crystal, symmetry, theory, volume [Å³ per atom]
NbSi4GeC4, Cm, DFT-PBEsol, 12.5